Simulation summary

bare amorphous InGaZnO4, surface Zn atom (bonded to 4 O; 1.8 Å below the adsorbate-free surface's top heavy atom) beside reacted GaEt3 (split into C4H10Ga (on O) and C2H5 (on Ga)), coverage 0.86 per nm² | PBEsol ΔSCF on r2SCAN+rVV10 geometries (remark: its lab check passed, but had no case like this; one small patch, and a learned potential made the glass; other products may be lower) | ΔEB(Zn 2p3/2) relative to the substrate line 0.38 eV
bare wurtzite ZnO(10-10), surface Zn atom (bonded to 3 O, and to N of the adsorbate; 0.1 Å above the adsorbate-free surface's top heavy atom; one of 2 alike) beside the adsorbed product of the step Hf(NEtMe)4 → Hf(NEtMe)3* + NEtMe*, coverage 0.75 per nm² | PBEsol ΔSCF on r2SCAN+rVV10 geometries (remark: its lab check passed, but had no case like this; the product may have lower forms) | ΔEB(Zn 2p3/2) relative to the substrate line -0.04 eV
pristine Ru(0001), Zn atom (bonded to 3 Ru of the surface) of the adsorbed product of the step ZnEt* → Zn* + Et* (earlier: ZnEt2 dissociates at its bond to Et), coverage 0.99 per nm² | RPBE ΔSCF on r2SCAN+rVV10 geometries (remark: not checked against measurements; the product may have lower forms) | core-level Zn 2p3/2 binding-energy shift (relative to Zn bonded to 2 C in gaseous ZnEt2, after adding the adsorbate-free surface's work function) -2.18 eV